Computed values

PBEsol on r2SCAN geometries run on lanthanum in place of an tungsten atom in amorphous WSi2, mean over sites (remark: not checked against measurements; a learned potential made the glass; only 2 sites gave a value; sites were chosen for an easy hop of the host's atom) finished: hopping barrier to a neighbouring vacant W site = 0.96 eV